First-principles data

formula & space group & functional & remark & formation enthalpy [eV/atom] & experimental value \\
\hline
tetragonal Zr$_{2}$HgAl intermetallic & P4/mmm & BEEF-vdW & - & -0.26 & - \\
rhombohedral Ga$_{5}$N$_{2}$PBi$_{2}$ & R3m & SOGGA & doubtful: it includes the strain energy of another functional's geometry & -0.05 & - \\
orthorhombic In$_{2}$Au$_{4}$SbBi & Cccm & r2SCAN & doubtful: it includes the strain energy of another functional's geometry & -0.10 & - \\
trigonal Ag$_{2}$PdSn intermetallic & P3m1 & r2SCAN & - & -0.01 & - \\
tetragonal PtTiGeSi & P4mm & r2SCAN+rVV10 & - & -0.45 & - \\
orthorhombic manganese gallium bismuth oxide (MnGa$_{2}$BiO$_{8}$) & Cmmm & r2SCAN+rVV10 & doubtful: it includes the strain energy of another functional's geometry & -1.61 & - \\
C16Co2F24Se8 & P-1 & r2SCAN & doubtful: it includes the strain energy of another functional's geometry & -1.06 & - \\
post-perovskite MgGeO$_{3}$ & Cmcm & RPA@r2SCAN & - & -2.28 & MgGeO3 (phase not stated): formation enthalpy -1208.3 kJ/mol (298 K) \\
tetragonal In$_{2}$GeF$_{4}$ & I4/mmm & r2SCAN+rVV10 & - & -1.93 & - \\
monoclinic C$_{7}$H$_{5}$P & Pc & r2SCAN+D3(BJ)-ATM & - & 0.20 & - \\
trigonal Ti$_{2}$Pt$_{3}$S$_{5}$Se$_{5}$ & P3m1 & rev-vdW-DF2 & - & -0.76 & - \\
tetragonal K$_{2}$Na$_{2}$PoTe & P4/nmm & r2SCAN & - & -1.14 & - \\